Computed values

When the recoil ejection of HfF from the surface of HfO2(-111) (monoclinic), bare slab with 0.8 HF per nm² added (kick along the outward normal to the group HfF as a whole with ligands that it shared with its neighbours, which has 6 Hf-O and 1 F-Hf bonds to the surface and whose Hf lies 1.71 Å below the highest atom, 1.31 nm² cell at 0 K) is calculated with r2SCAN (remark: not checked against measurements), the frozen-fragment dissociation energy for loss of neutral HfF is 22.57 eV.